Relaxed structures from a DFT study of Ru at the Σ9 (114)[1-10] symmetric tilt grain boundary in fcc Rh

They can include metastable forms and reference structures, such as a clean host or a free molecule. Learned potentials proposed many of the starting structures, and made any amorphous part.

A periodic cell (Rh215Ru), relaxed in r2SCAN with the first 32 atoms held:
216
Lattice="10.7498 0 0 5.3749 11.4019 0 0 0 24.5042" pbc="T T T"
Rh 3.359 2.843 0.064
Rh 6.047 2.843 0.064
Rh 8.734 2.843 0.064
Rh 11.422 2.843 0.064
Rh 6.047 10.683 0.658
Rh 8.734 10.683 0.658
Rh 11.422 10.683 0.658
Rh 14.109 10.683 0.658
Rh 3.359 6.33 1.08
Rh 6.047 6.33 1.08
Rh 8.734 6.33 1.08
Rh 11.422 6.33 1.08
Rh 2.016 1.375 1.727
Rh 4.703 1.375 1.727
Rh 7.39 1.375 1.727
Rh 10.078 1.375 1.727
Rh 3.359 7.076 22.777
Rh 6.047 7.076 22.777
Rh 8.734 7.076 22.777
Rh 11.422 7.076 22.777
Rh 2.016 0.629 23.424
Rh 4.703 0.629 23.424
Rh 7.39 0.629 23.424
Rh 10.078 0.629 23.424
Rh 4.703 4.982 23.847
Rh 7.39 4.982 23.847
Rh 10.078 4.982 23.847
Rh 12.766 4.982 23.847
Rh 4.703 8.544 24.44
Rh 7.39 8.544 24.44
Rh 10.078 8.544 24.44
Rh 12.766 8.544 24.44
Rh 2.014 4.12 2.226
Rh 4.702 4.123 2.225
Rh 7.389 4.122 2.222
Rh 10.076 4.123 2.225
Rh 6.046 8.625 2.24
Rh 8.733 8.624 2.24
Rh 11.421 8.624 2.24
Rh 14.108 8.624 2.24
Rh 6.047 11.063 3.199
Rh 8.734 11.062 3.199
Rh 11.421 11.062 3.199
Rh 14.11 11.062 3.199
Rh 4.704 6.621 3.374
Rh 7.391 6.621 3.373
Rh 10.077 6.621 3.374
Rh 12.765 6.621 3.374
Rh 3.359 2.267 3.845
Rh 6.048 2.268 3.842
Rh 8.733 2.268 3.842
Rh 11.422 2.267 3.845
Rh 4.703 9.165 4.443
Rh 7.39 9.165 4.444
Rh 10.078 9.165 4.443
Rh 12.765 9.166 4.443
Rh 3.36 4.725 4.652
Rh 6.047 4.726 4.654
Rh 8.733 4.725 4.654
Rh 11.42 4.725 4.652
Rh 2.016 0.378 5.332
Rh 4.703 0.381 5.328
Rh 7.391 0.381 5.328
Rh 10.078 0.381 5.328
Rh 6.047 7.224 5.627
Rh 8.734 7.224 5.627
Rh 11.421 7.225 5.627
Rh 14.11 7.225 5.627
Rh 2.016 2.851 6.131
Rh 4.705 2.852 6.122
Rh 7.391 2.853 6.129
Rh 10.076 2.852 6.122
Rh 6.047 9.881 6.627
Rh 8.733 9.881 6.626
Rh 11.422 9.88 6.625
Rh 14.109 9.88 6.626
Rh 4.702 5.321 6.927
Rh 7.39 5.324 6.93
Rh 10.079 5.321 6.927
Rh 12.765 5.324 6.917
Rh 0.671 0.981 7.601
Rh 3.362 0.981 7.601
Rh 6.047 0.979 7.602
Rh 8.736 0.979 7.602
Rh 4.707 7.943 7.808
Rh 7.391 7.935 7.81
Rh 10.075 7.943 7.808
Rh 12.766 7.939 7.808
Rh 3.348 3.439 8.434
Rh 6.043 3.437 8.414
Rh 8.739 3.437 8.414
Rh 11.433 3.439 8.433
Rh 7.39 10.484 8.879
Rh 10.077 10.482 8.879
Rh 12.765 10.481 8.879
Rh 15.453 10.482 8.879
Rh 3.35 6.036 9.052
Rh 6.043 6.041 9.057
Rh 8.737 6.041 9.057
Rh 11.43 6.036 9.052
Rh 2.017 1.623 10.043
Rh 4.709 1.572 10.029
Rh 7.392 1.586 10.024
Rh 10.074 1.572 10.029
Rh 6.047 8.481 10.013
Rh 8.735 8.481 10.013
Rh 11.421 8.476 10.013
Rh 14.111 8.476 10.013
Rh 4.69 4.329 10.532
Rh 7.391 4.328 10.531
Rh 10.092 4.329 10.532
Ru 12.766 4.318 10.533
Rh 6.048 10.783 11.168
Rh 8.733 10.782 11.168
Rh 11.421 10.775 11.171
Rh 14.109 10.774 11.171
Rh 3.35 6.409 11.587
Rh 6.045 6.422 11.596
Rh 8.736 6.422 11.596
Rh 11.43 6.409 11.587
Rh 3.351 2.859 12.191
Rh 6.044 2.858 12.188
Rh 8.736 2.858 12.187
Rh 11.428 2.858 12.191
Rh 4.705 8.562 12.316
Rh 7.39 8.559 12.315
Rh 10.075 8.562 12.316
Rh 12.765 8.555 12.316
Rh 2.015 0.714 12.917
Rh 4.704 0.716 12.91
Rh 7.39 0.719 12.91
Rh 10.076 0.716 12.91
Rh 4.702 5.074 13.333
Rh 7.391 5.072 13.33
Rh 10.079 5.074 13.333
Rh 12.766 5.061 13.323
Rh 6.046 10.027 13.979
Rh 8.734 10.027 13.979
Rh 11.422 10.024 13.978
Rh 14.108 10.024 13.978
Rh 2.016 2.772 14.499
Rh 4.704 2.778 14.492
Rh 7.391 2.777 14.491
Rh 10.077 2.778 14.492
Rh 6.048 7.281 14.475
Rh 8.734 7.281 14.476
Rh 11.422 7.276 14.47
Rh 14.11 7.276 14.47
Rh 4.704 0.339 15.45
Rh 7.391 0.338 15.449
Rh 10.077 0.339 15.45
Rh 2.016 0.336 15.454
Rh 3.36 4.779 15.625
Rh 6.048 4.781 15.624
Rh 8.734 4.781 15.625
Rh 11.422 4.779 15.625
Rh 4.704 9.133 16.095
Rh 7.391 9.133 16.096
Rh 10.079 9.133 16.095
Rh 12.766 9.132 16.094
Rh 3.361 2.236 16.697
Rh 6.048 2.236 16.697
Rh 8.733 2.236 16.697
Rh 11.421 2.236 16.697
Rh 4.702 6.676 16.902
Rh 7.39 6.676 16.903
Rh 10.077 6.676 16.902
Rh 12.764 6.675 16.902
Rh 6.045 11.022 17.58
Rh 8.734 11.022 17.58
Rh 11.421 11.022 17.579
Rh 14.108 11.022 17.579
Rh 2.016 4.177 17.878
Rh 4.704 4.177 17.878
Rh 7.391 4.178 17.878
Rh 10.078 4.178 17.878
Rh 6.046 8.55 18.378
Rh 8.734 8.55 18.378
Rh 11.422 8.55 18.378
Rh 14.109 8.55 18.378
Rh 2.015 1.522 18.879
Rh 4.703 1.521 18.88
Rh 7.39 1.522 18.878
Rh 10.077 1.521 18.88
Rh 3.36 6.078 19.177
Rh 6.047 6.079 19.177
Rh 8.735 6.079 19.177
Rh 11.422 6.079 19.177
Rh 7.391 10.425 19.854
Rh 10.079 10.425 19.854
Rh 12.766 10.425 19.853
Rh 15.453 10.425 19.854
Rh 3.359 3.463 20.06
Rh 6.046 3.464 20.06
Rh 8.734 3.464 20.06
Rh 11.421 3.463 20.06
Rh 4.702 7.967 20.66
Rh 7.389 7.967 20.66
Rh 10.077 7.967 20.66
Rh 12.764 7.967 20.66
Rh 0.671 0.919 21.131
Rh 3.359 0.919 21.131
Rh 6.047 0.919 21.131
Rh 8.733 0.919 21.131
Rh 4.702 5.361 21.307
Rh 7.39 5.361 21.307
Rh 10.078 5.361 21.307
Rh 12.765 5.361 21.307
Rh 2.015 2.923 22.265
Rh 4.703 2.923 22.264
Rh 7.39 2.923 22.264
Rh 10.077 2.923 22.265
Rh 6.045 9.822 22.281
Rh 8.733 9.822 22.281
Rh 11.421 9.822 22.281
Rh 14.108 9.822 22.281

A periodic cell (Rh215Ru), relaxed in r2SCAN with the first 32 atoms held:
216
Lattice="10.7498 0 0 5.3749 11.4019 0 0 0 24.5042" pbc="T T T"
Rh 3.359 2.843 0.064
Rh 6.047 2.843 0.064
Rh 8.734 2.843 0.064
Rh 11.422 2.843 0.064
Rh 6.047 10.683 0.658
Rh 8.734 10.683 0.658
Rh 11.422 10.683 0.658
Rh 14.109 10.683 0.658
Rh 3.359 6.33 1.08
Rh 6.047 6.33 1.08
Rh 8.734 6.33 1.08
Rh 11.422 6.33 1.08
Rh 2.016 1.375 1.727
Rh 4.703 1.375 1.727
Rh 7.39 1.375 1.727
Rh 10.078 1.375 1.727
Rh 3.359 7.076 22.777
Rh 6.047 7.076 22.777
Rh 8.734 7.076 22.777
Rh 11.422 7.076 22.777
Rh 2.016 0.629 23.424
Rh 4.703 0.629 23.424
Rh 7.39 0.629 23.424
Rh 10.078 0.629 23.424
Rh 4.703 4.982 23.847
Rh 7.39 4.982 23.847
Rh 10.078 4.982 23.847
Rh 12.766 4.982 23.847
Rh 4.703 8.544 24.44
Rh 7.39 8.544 24.44
Rh 10.078 8.544 24.44
Rh 12.766 8.544 24.44
Rh 2.014 4.122 2.226
Rh 4.702 4.121 2.225
Rh 7.389 4.121 2.225
Rh 10.077 4.122 2.225
Rh 6.046 8.625 2.24
Rh 8.733 8.624 2.24
Rh 11.421 8.624 2.24
Rh 14.108 8.624 2.24
Rh 6.047 11.062 3.198
Rh 8.734 11.062 3.198
Rh 11.422 11.062 3.199
Rh 14.109 11.062 3.198
Rh 4.703 6.622 3.372
Rh 7.39 6.622 3.372
Rh 10.079 6.621 3.375
Rh 12.764 6.621 3.375
Rh 3.359 2.267 3.845
Rh 6.046 2.267 3.845
Rh 8.734 2.267 3.845
Rh 11.421 2.268 3.843
Rh 4.703 9.166 4.444
Rh 7.39 9.166 4.444
Rh 10.077 9.164 4.444
Rh 12.766 9.165 4.444
Rh 3.359 4.726 4.652
Rh 6.046 4.725 4.652
Rh 8.733 4.726 4.652
Rh 11.421 4.725 4.658
Rh 2.016 0.38 5.329
Rh 4.703 0.379 5.33
Rh 7.391 0.379 5.33
Rh 10.078 0.38 5.328
Rh 6.047 7.225 5.628
Rh 8.732 7.223 5.623
Rh 11.422 7.227 5.63
Rh 14.112 7.223 5.623
Rh 2.014 2.855 6.125
Rh 4.703 2.85 6.129
Rh 7.39 2.85 6.129
Rh 10.079 2.855 6.125
Rh 6.047 9.879 6.628
Rh 8.734 9.879 6.625
Rh 11.421 9.88 6.619
Rh 14.109 9.879 6.626
Rh 4.703 5.323 6.926
Rh 7.39 5.323 6.926
Rh 10.078 5.326 6.929
Rh 12.765 5.326 6.929
Rh 0.672 0.974 7.601
Rh 3.358 0.979 7.599
Rh 6.047 0.975 7.602
Rh 8.737 0.98 7.599
Rh 4.702 7.938 7.811
Rh 7.392 7.938 7.811
Rh 10.086 7.945 7.822
Rh 12.758 7.945 7.823
Rh 3.358 3.436 8.412
Rh 6.047 3.434 8.412
Rh 8.736 3.436 8.411
Rh 11.422 3.428 8.409
Rh 7.394 10.479 8.878
Rh 10.087 10.464 8.89
Rh 12.756 10.464 8.89
Rh 15.449 10.479 8.878
Rh 3.361 6.04 9.057
Rh 6.047 6.043 9.057
Rh 8.732 6.04 9.057
Rh 11.421 6.054 9.06
Rh 2.017 1.579 10.023
Rh 4.704 1.577 10.021
Rh 7.392 1.577 10.021
Rh 10.079 1.579 10.023
Rh 6.047 8.479 10.014
Rh 8.748 8.478 10.017
Ru 11.422 8.499 10.008
Rh 14.096 8.478 10.017
Rh 4.703 4.327 10.531
Rh 7.391 4.327 10.531
Rh 10.079 4.328 10.529
Rh 12.765 4.328 10.529
Rh 6.047 10.776 11.169
Rh 8.73 10.78 11.173
Rh 11.422 10.773 11.168
Rh 14.114 10.78 11.173
Rh 3.359 6.421 11.597
Rh 6.047 6.42 11.598
Rh 8.734 6.421 11.597
Rh 11.421 6.43 11.579
Rh 3.359 2.854 12.188
Rh 6.046 2.852 12.187
Rh 8.734 2.853 12.188
Rh 11.421 2.856 12.188
Rh 4.703 8.558 12.315
Rh 7.389 8.558 12.315
Rh 10.085 8.561 12.309
Rh 12.757 8.561 12.309
Rh 2.012 0.718 12.913
Rh 4.702 0.716 12.912
Rh 7.39 0.716 12.912
Rh 10.08 0.718 12.913
Rh 4.702 5.071 13.332
Rh 7.392 5.071 13.332
Rh 10.08 5.074 13.331
Rh 12.763 5.074 13.331
Rh 6.046 10.026 13.978
Rh 8.734 10.028 13.976
Rh 11.421 10.026 13.982
Rh 14.108 10.028 13.976
Rh 2.016 2.779 14.491
Rh 4.703 2.777 14.491
Rh 7.39 2.777 14.491
Rh 10.078 2.779 14.491
Rh 6.048 7.28 14.473
Rh 8.733 7.278 14.48
Rh 11.422 7.281 14.47
Rh 14.112 7.278 14.48
Rh 2.015 0.34 15.45
Rh 4.703 0.339 15.45
Rh 7.39 0.339 15.45
Rh 10.078 0.34 15.45
Rh 3.36 4.78 15.627
Rh 6.047 4.781 15.625
Rh 8.734 4.779 15.627
Rh 11.422 4.782 15.625
Rh 4.704 9.134 16.095
Rh 7.392 9.134 16.095
Rh 10.078 9.133 16.095
Rh 12.767 9.133 16.095
Rh 3.359 2.236 16.696
Rh 6.047 2.236 16.696
Rh 8.734 2.236 16.696
Rh 11.422 2.236 16.695
Rh 4.702 6.676 16.903
Rh 7.389 6.676 16.903
Rh 10.077 6.676 16.903
Rh 12.764 6.676 16.903
Rh 6.046 11.023 17.58
Rh 8.733 11.023 17.579
Rh 11.421 11.023 17.58
Rh 14.109 11.023 17.579
Rh 2.015 4.178 17.878
Rh 4.703 4.178 17.878
Rh 7.391 4.178 17.878
Rh 10.079 4.177 17.878
Rh 6.047 8.551 18.378
Rh 8.734 8.551 18.378
Rh 11.421 8.551 18.378
Rh 14.109 8.551 18.378
Rh 2.015 1.523 18.879
Rh 4.702 1.523 18.879
Rh 7.39 1.523 18.879
Rh 10.077 1.523 18.878
Rh 3.36 6.079 19.177
Rh 6.047 6.079 19.177
Rh 8.734 6.079 19.177
Rh 11.422 6.079 19.177
Rh 7.391 10.426 19.854
Rh 10.078 10.425 19.854
Rh 12.766 10.425 19.854
Rh 15.453 10.425 19.854
Rh 3.359 3.464 20.06
Rh 6.046 3.464 20.06
Rh 8.734 3.464 20.06
Rh 11.421 3.464 20.061
Rh 4.702 7.967 20.66
Rh 7.389 7.968 20.66
Rh 10.077 7.967 20.66
Rh 12.764 7.967 20.66
Rh 0.671 0.92 21.131
Rh 3.359 0.919 21.131
Rh 6.046 0.92 21.131
Rh 8.734 0.919 21.131
Rh 4.702 5.361 21.307
Rh 7.39 5.361 21.307
Rh 10.077 5.361 21.307
Rh 12.765 5.361 21.307
Rh 2.015 2.923 22.265
Rh 4.702 2.923 22.265
Rh 7.39 2.923 22.265
Rh 10.077 2.923 22.265
Rh 6.046 9.822 22.281
Rh 8.733 9.822 22.281
Rh 11.42 9.822 22.281
Rh 14.108 9.822 22.282

A periodic cell (Rh215Ru), relaxed in r2SCAN with the first 32 atoms held:
216
Lattice="10.7498 0 0 5.3749 11.4019 0 0 0 24.5042" pbc="T T T"
Rh 3.359 2.843 0.064
Rh 6.047 2.843 0.064
Rh 8.734 2.843 0.064
Rh 11.422 2.843 0.064
Rh 6.047 10.683 0.658
Rh 8.734 10.683 0.658
Rh 11.422 10.683 0.658
Rh 14.109 10.683 0.658
Rh 3.359 6.33 1.08
Rh 6.047 6.33 1.08
Rh 8.734 6.33 1.08
Rh 11.422 6.33 1.08
Rh 2.016 1.375 1.727
Rh 4.703 1.375 1.727
Rh 7.39 1.375 1.727
Rh 10.078 1.375 1.727
Rh 3.359 7.076 22.777
Rh 6.047 7.076 22.777
Rh 8.734 7.076 22.777
Rh 11.422 7.076 22.777
Rh 2.016 0.629 23.424
Rh 4.703 0.629 23.424
Rh 7.39 0.629 23.424
Rh 10.078 0.629 23.424
Rh 4.703 4.982 23.847
Rh 7.39 4.982 23.847
Rh 10.078 4.982 23.847
Rh 12.766 4.982 23.847
Rh 4.703 8.544 24.44
Rh 7.39 8.544 24.44
Rh 10.078 8.544 24.44
Rh 12.766 8.544 24.44
Rh 2.014 4.121 2.23
Rh 4.702 4.119 2.219
Rh 7.389 4.119 2.22
Rh 10.077 4.121 2.23
Rh 6.046 8.624 2.239
Rh 8.733 8.624 2.24
Rh 11.42 8.623 2.241
Rh 14.108 8.624 2.24
Rh 6.047 11.06 3.198
Rh 8.735 11.061 3.198
Rh 11.422 11.061 3.198
Rh 14.108 11.061 3.198
Rh 4.704 6.62 3.374
Rh 7.39 6.62 3.374
Rh 10.077 6.619 3.375
Rh 12.766 6.619 3.375
Rh 3.359 2.266 3.845
Rh 6.047 2.267 3.844
Rh 8.734 2.267 3.844
Rh 11.422 2.264 3.849
Rh 4.702 9.163 4.443
Rh 7.391 9.163 4.443
Rh 10.077 9.165 4.445
Rh 12.766 9.165 4.445
Rh 3.362 4.724 4.645
Rh 8.73 4.724 4.646
Rh 6.046 4.725 4.655
Rh 11.421 4.725 4.655
Rh 2.015 0.38 5.327
Rh 4.704 0.378 5.328
Rh 7.39 0.378 5.328
Rh 10.079 0.38 5.327
Rh 6.047 7.224 5.63
Rh 8.735 7.221 5.627
Rh 11.421 7.226 5.622
Rh 14.108 7.221 5.627
Rh 2.018 2.854 6.126
Rh 4.703 2.852 6.127
Rh 7.391 2.852 6.127
Rh 10.076 2.854 6.126
Rh 6.046 9.875 6.626
Rh 8.731 9.881 6.624
Rh 11.421 9.877 6.626
Rh 14.112 9.881 6.624
Rh 4.698 5.323 6.93
Rh 7.395 5.322 6.93
Rh 10.089 5.324 6.95
Rh 12.753 5.323 6.95
Rh 0.672 0.972 7.597
Rh 3.359 0.976 7.601
Rh 6.047 0.975 7.602
Rh 8.735 0.976 7.601
Rh 4.701 7.935 7.81
Rh 7.393 7.935 7.81
Rh 10.084 7.927 7.813
Rh 12.76 7.927 7.813
Rh 3.364 3.431 8.412
Rh 6.047 3.436 8.412
Rh 8.73 3.431 8.412
Rh 11.422 3.442 8.412
Rh 7.391 10.481 8.879
Rh 10.079 10.478 8.878
Rh 12.764 10.478 8.878
Rh 15.452 10.481 8.879
Ru 11.421 6.045 9.044
Rh 3.348 6.041 9.063
Rh 6.046 6.042 9.058
Rh 8.745 6.042 9.063
Rh 2.016 1.581 10.023
Rh 4.703 1.578 10.027
Rh 7.392 1.578 10.027
Rh 10.08 1.581 10.024
Rh 6.047 8.479 10.013
Rh 8.734 8.481 10.016
Rh 11.422 8.46 10.008
Rh 14.11 8.481 10.016
Rh 4.703 4.327 10.53
Rh 7.391 4.327 10.53
Rh 10.083 4.328 10.522
Rh 12.76 4.327 10.522
Rh 6.047 10.777 11.169
Rh 8.736 10.777 11.171
Rh 11.421 10.784 11.168
Rh 14.107 10.777 11.171
Rh 3.36 6.422 11.599
Rh 6.046 6.421 11.598
Rh 8.732 6.422 11.599
Rh 11.421 6.415 11.57
Rh 3.362 2.853 12.193
Rh 6.046 2.855 12.191
Rh 8.73 2.852 12.192
Rh 11.421 2.856 12.188
Rh 4.7 8.559 12.317
Rh 7.391 8.559 12.316
Rh 10.08 8.555 12.318
Rh 12.761 8.555 12.318
Rh 2.014 0.718 12.911
Rh 4.703 0.717 12.915
Rh 7.389 0.716 12.915
Rh 10.078 0.718 12.911
Rh 4.702 5.072 13.333
Rh 7.391 5.072 13.333
Rh 10.081 5.076 13.331
Rh 12.762 5.077 13.331
Rh 6.046 10.026 13.978
Rh 8.733 10.028 13.979
Rh 11.421 10.026 13.978
Rh 14.109 10.028 13.979
Rh 2.015 2.779 14.491
Rh 4.703 2.778 14.495
Rh 7.39 2.778 14.495
Rh 10.078 2.779 14.491
Rh 6.047 7.281 14.476
Rh 8.735 7.282 14.477
Rh 11.422 7.283 14.488
Rh 14.109 7.282 14.477
Rh 2.015 0.341 15.45
Rh 10.078 0.341 15.45
Rh 4.703 0.339 15.452
Rh 7.39 0.339 15.452
Rh 3.359 4.782 15.625
Rh 6.047 4.782 15.626
Rh 8.735 4.782 15.625
Rh 11.422 4.782 15.624
Rh 4.704 9.136 16.096
Rh 7.391 9.136 16.096
Rh 10.078 9.136 16.097
Rh 12.766 9.136 16.097
Rh 3.359 2.237 16.697
Rh 6.047 2.237 16.697
Rh 8.735 2.237 16.697
Rh 11.421 2.237 16.696
Rh 4.702 6.677 16.903
Rh 7.389 6.677 16.903
Rh 10.076 6.678 16.904
Rh 12.765 6.677 16.904
Rh 6.046 11.024 17.58
Rh 8.733 11.024 17.581
Rh 11.421 11.024 17.581
Rh 14.109 11.024 17.581
Rh 2.015 4.178 17.878
Rh 4.703 4.179 17.878
Rh 7.391 4.179 17.878
Rh 10.078 4.178 17.878
Rh 6.047 8.552 18.378
Rh 8.734 8.552 18.379
Rh 11.421 8.552 18.379
Rh 14.109 8.552 18.379
Rh 2.014 1.524 18.879
Rh 4.702 1.523 18.88
Rh 7.39 1.523 18.88
Rh 10.077 1.524 18.879
Rh 3.359 6.08 19.177
Rh 6.047 6.08 19.177
Rh 8.734 6.08 19.177
Rh 11.422 6.08 19.177
Rh 7.391 10.426 19.854
Rh 10.078 10.426 19.855
Rh 12.766 10.426 19.855
Rh 15.453 10.426 19.854
Rh 3.359 3.465 20.061
Rh 6.046 3.465 20.061
Rh 8.734 3.465 20.061
Rh 11.421 3.465 20.061
Rh 4.702 7.968 20.66
Rh 7.389 7.968 20.66
Rh 10.076 7.968 20.661
Rh 12.764 7.968 20.66
Rh 0.671 0.92 21.132
Rh 3.358 0.92 21.132
Rh 6.046 0.92 21.131
Rh 8.734 0.92 21.132
Rh 4.702 5.361 21.307
Rh 7.39 5.361 21.307
Rh 10.077 5.361 21.307
Rh 12.765 5.361 21.307
Rh 2.015 2.924 22.265
Rh 4.702 2.924 22.264
Rh 7.39 2.924 22.264
Rh 10.077 2.924 22.265
Rh 6.046 9.822 22.282
Rh 8.733 9.822 22.281
Rh 11.42 9.823 22.282
Rh 14.108 9.822 22.281

A periodic cell (Rh215Ru), relaxed in r2SCAN with the first 32 atoms held:
216
Lattice="10.7498 0 0 5.3749 11.4019 0 0 0 24.5042" pbc="T T T"
Rh 3.359 2.843 0.064
Rh 6.047 2.843 0.064
Rh 8.734 2.843 0.064
Rh 11.422 2.843 0.064
Rh 6.047 10.683 0.658
Rh 8.734 10.683 0.658
Rh 11.422 10.683 0.658
Rh 14.109 10.683 0.658
Rh 3.359 6.33 1.08
Rh 6.047 6.33 1.08
Rh 8.734 6.33 1.08
Rh 11.422 6.33 1.08
Rh 2.016 1.375 1.727
Rh 4.703 1.375 1.727
Rh 7.39 1.375 1.727
Rh 10.078 1.375 1.727
Rh 3.359 7.076 22.777
Rh 6.047 7.076 22.777
Rh 8.734 7.076 22.777
Rh 11.422 7.076 22.777
Rh 2.016 0.629 23.424
Rh 4.703 0.629 23.424
Rh 7.39 0.629 23.424
Rh 10.078 0.629 23.424
Rh 4.703 4.982 23.847
Rh 7.39 4.982 23.847
Rh 10.078 4.982 23.847
Rh 12.766 4.982 23.847
Rh 4.703 8.544 24.44
Rh 7.39 8.544 24.44
Rh 10.078 8.544 24.44
Rh 12.766 8.544 24.44
Rh 2.014 4.121 2.227
Rh 4.702 4.121 2.228
Rh 7.39 4.122 2.224
Rh 10.077 4.122 2.227
Rh 6.046 8.624 2.24
Rh 8.733 8.624 2.24
Rh 11.42 8.623 2.239
Rh 14.109 8.624 2.24
Rh 6.048 11.063 3.199
Rh 8.735 11.063 3.199
Rh 11.421 11.062 3.196
Rh 14.111 11.062 3.196
Rh 4.703 6.621 3.374
Rh 7.391 6.621 3.374
Rh 10.079 6.621 3.374
Rh 12.765 6.621 3.374
Rh 3.36 2.268 3.847
Rh 6.047 2.268 3.846
Rh 8.734 2.268 3.846
Rh 11.421 2.268 3.847
Rh 4.703 9.167 4.443
Rh 7.39 9.166 4.445
Rh 10.078 9.167 4.443
Rh 12.765 9.166 4.441
Rh 3.359 4.726 4.655
Rh 6.046 4.726 4.654
Rh 8.734 4.726 4.654
Rh 11.421 4.726 4.656
Rh 2.016 0.382 5.331
Rh 4.705 0.381 5.324
Rh 7.391 0.382 5.327
Rh 10.077 0.381 5.325
Rh 6.048 7.228 5.626
Rh 8.734 7.228 5.626
Rh 11.422 7.226 5.627
Rh 14.109 7.226 5.627
Rh 2.016 2.854 6.127
Rh 4.701 2.851 6.135
Rh 7.391 2.854 6.13
Rh 10.08 2.852 6.135
Rh 6.047 9.882 6.627
Rh 8.734 9.882 6.627
Rh 11.423 9.88 6.623
Rh 14.109 9.88 6.623
Rh 4.706 5.329 6.925
Rh 7.391 5.325 6.927
Rh 10.075 5.329 6.925
Rh 12.765 5.322 6.929
Rh 0.677 0.98 7.615
Rh 3.357 0.98 7.615
Rh 6.048 0.98 7.6
Rh 8.735 0.979 7.6
Rh 4.704 7.94 7.81
Rh 7.391 7.937 7.808
Rh 10.078 7.94 7.81
Rh 12.766 7.938 7.811
Rh 3.355 3.43 8.424
Rh 6.046 3.44 8.414
Rh 8.736 3.44 8.414
Rh 11.427 3.43 8.424
Rh 7.391 10.496 8.882
Rh 10.084 10.479 8.872
Rh 12.766 10.485 8.877
Rh 15.448 10.479 8.872
Rh 3.36 6.041 9.056
Rh 6.047 6.046 9.059
Rh 8.734 6.047 9.059
Rh 11.421 6.042 9.056
Ru 2.017 1.589 10.012
Rh 4.681 1.582 10.015
Rh 7.392 1.581 10.028
Rh 10.103 1.583 10.016
Rh 6.049 8.489 10.013
Rh 8.735 8.489 10.013
Rh 11.423 8.481 10.014
Rh 14.111 8.481 10.014
Rh 4.708 4.336 10.538
Rh 7.391 4.329 10.534
Rh 10.075 4.335 10.538
Rh 12.766 4.323 10.525
Rh 6.05 10.805 11.152
Rh 8.732 10.806 11.151
Rh 11.421 10.779 11.169
Rh 14.111 10.778 11.169
Rh 3.359 6.42 11.599
Rh 6.049 6.428 11.602
Rh 8.733 6.428 11.601
Rh 11.423 6.42 11.599
Rh 3.354 2.836 12.169
Rh 6.047 2.845 12.184
Rh 8.734 2.845 12.184
Rh 11.427 2.837 12.17
Rh 4.701 8.558 12.316
Rh 7.391 8.57 12.309
Rh 10.079 8.558 12.316
Rh 12.765 8.559 12.315
Rh 2.015 0.706 12.914
Rh 4.705 0.708 12.917
Rh 7.391 0.709 12.915
Rh 10.076 0.708 12.916
Rh 4.705 5.062 13.326
Rh 7.391 5.067 13.33
Rh 10.077 5.062 13.326
Rh 12.766 5.057 13.322
Rh 6.046 10.023 13.979
Rh 8.735 10.023 13.979
Rh 11.422 10.019 13.983
Rh 14.109 10.019 13.983
Rh 2.016 2.769 14.488
Rh 4.703 2.771 14.488
Rh 7.391 2.771 14.489
Rh 10.079 2.771 14.488
Rh 6.048 7.278 14.473
Rh 8.735 7.278 14.474
Rh 11.424 7.272 14.473
Rh 14.11 7.272 14.474
Rh 2.016 0.334 15.455
Rh 4.704 0.334 15.453
Rh 7.391 0.335 15.452
Rh 10.078 0.334 15.452
Rh 3.36 4.775 15.62
Rh 6.048 4.775 15.622
Rh 8.735 4.776 15.622
Rh 11.423 4.775 15.62
Rh 4.705 9.129 16.098
Rh 7.392 9.129 16.095
Rh 10.079 9.129 16.098
Rh 12.767 9.129 16.097
Rh 3.359 2.233 16.693
Rh 6.048 2.233 16.696
Rh 8.734 2.233 16.696
Rh 11.423 2.233 16.693
Rh 4.703 6.671 16.901
Rh 7.39 6.671 16.901
Rh 10.078 6.671 16.901
Rh 12.765 6.671 16.9
Rh 6.046 11.018 17.582
Rh 8.734 11.018 17.582
Rh 11.422 11.019 17.581
Rh 14.109 11.019 17.581
Rh 2.016 4.174 17.876
Rh 4.704 4.174 17.876
Rh 7.391 4.175 17.876
Rh 10.079 4.174 17.876
Rh 6.047 8.547 18.378
Rh 8.734 8.547 18.378
Rh 11.422 8.547 18.379
Rh 14.109 8.547 18.379
Rh 2.015 1.52 18.878
Rh 4.702 1.521 18.878
Rh 7.39 1.521 18.877
Rh 10.078 1.52 18.878
Rh 3.36 6.075 19.175
Rh 6.047 6.076 19.176
Rh 8.735 6.076 19.176
Rh 11.422 6.075 19.175
Rh 7.391 10.423 19.855
Rh 10.079 10.423 19.854
Rh 12.766 10.423 19.854
Rh 15.454 10.423 19.854
Rh 3.359 3.462 20.06
Rh 6.046 3.462 20.06
Rh 8.734 3.462 20.06
Rh 11.422 3.462 20.06
Rh 4.702 7.965 20.66
Rh 7.39 7.965 20.66
Rh 10.077 7.965 20.66
Rh 12.764 7.965 20.659
Rh 0.671 0.918 21.131
Rh 3.359 0.918 21.131
Rh 6.047 0.918 21.131
Rh 8.734 0.918 21.131
Rh 4.703 5.359 21.307
Rh 7.39 5.359 21.307
Rh 10.078 5.36 21.307
Rh 12.765 5.36 21.307
Rh 2.015 2.923 22.264
Rh 4.703 2.922 22.264
Rh 7.39 2.922 22.264
Rh 10.078 2.922 22.264
Rh 6.046 9.821 22.281
Rh 8.733 9.821 22.281
Rh 11.421 9.821 22.281
Rh 14.108 9.821 22.281
